Formula, Space group, System, Method, Remark, Result
Al3BN4, Cm, -, HSE06, -, theoretical E_g 5.31 eV
CaY2Ge4O12 (010) surface, Cmme, -, r²SCAN, may be polar, surface energy σ 1.45 J m⁻²
Ba2Ga3Ge (010) surface, Fmmm, -, r²SCAN+rVV10, -, surface energy σ 1.02 J m⁻²
Ag2CdSnS4, Pm, point defect Co_i, "the study of a defect (r²SCAN+rVV10, against HSE06's band edges)", -, defect formation energy at mid-gap under the most favorable growth conditions 1.00 eV; interstitial E_f at E_F = E_g/2 (elemental chemical potential) 0.09 eV